Within HSE06, sodium gallium phosphide (Na6GaP3) in P-1, #2 is found to have a computed least direct gap of 1.81 eV and a computed band gap with spin-orbit coupling of 1.80 eV.
Pd3Cu2Au7 in Fmmm was studied in r2SCAN, where its resistivity times mean free path along worst axis equals 11.3 ×10⁻¹⁶ Ω m².
Within r2SCAN, scandium magnesium titanium nitride (Sc2MgTiN) in P4/mmm, #123 is found to have a mean Bader charge (Sc) of 1.18 e, a mean Bader charge (Mg) of 0.36 e, a mean Bader charge (Ti) of -0.59 e and a mean Bader charge (N) of -2.12 e.
Li2MoOF5 in Cm was studied in r2SCAN+U, where its field gradient Vzz (Li) equals 0.041 ×10²¹ V/m², its field gradient's asymmetry (Li) equals 0.83, its quadrupole coupling size (Li) equals 0.040 MHz, its highest NQR line (Li) equals 0.022 MHz, its field gradient Vzz (Mo) equals 1.59 ×10²¹ V/m² and its field gradient's asymmetry (Mo) equals 0.78.
Within r2SCAN, YCd3 intermetallic in Fm-3m, #225 is found to have a colour CIELAB (L*) of 81, a colour CIELAB (a*) of 0.00, a colour CIELAB (b*) of 0.00 and a colour CIELAB (C*) of 0.00.
Within r2SCAN+U shifted to the HSE06 gap, LiFeSe4O10 in Pnc2 is found to have an onset of direct absorption at 1 per μm of 3.11 eV, a computed onset above band gap of 0.18 eV, an onset of direct absorption at 10 per μm of 3.96 eV, a direct absorption at 589 nm of 0.00 per μm and an efficiency of an ideal solar cell 0.5 μm thick by direct absorption of 3.6 %.
Within r2SCAN, Sc3Ag2Ga4 intermetallic in C2/m, #12 is found to have a mean Bader basin volume (Sc) of 12.0 Å³, a mean Bader basin volume (Ag) of 23.4 Å³ and a mean Bader basin volume (Ga) of 20.3 Å³.
Within r2SCAN, NbRu2Cu intermetallic in P4/mmm, #123 is found to have a states at the Fermi level per eV per atom of its element (Nb 4d) of 0.32, a states at the Fermi level per eV per atom of its element (Ru 4d) of 1.26 and a states at the Fermi level per eV per atom of its element (Cu 3d) of 0.27.